PBEsol gives FeGeMn [Pmmn, no. 59] a net moment of 1.6 μB per atom.
HSE06 gives AlC₂Cr₂Ti [P6₃/mmc, no. 194] (+1% uniaxial strain along [0001]) a density of states within about 0.4 eV of the Fermi level of 0.260 states/eV per atom, a spin polarisation near the Fermi level of 16.36 % and a largest spin moment on one atom of 2.157 μB.
LAK gives Na4CdAs2 [R-3m] a mean electron mass of 0.19 electron masses.
EV93 gives HS₂Sb [R3m, no. 160] a density of states within about 0.2 eV of the Fermi level of 0.635 states/eV per atom and a mean Fermi velocity of 4.155 10⁵ m/s.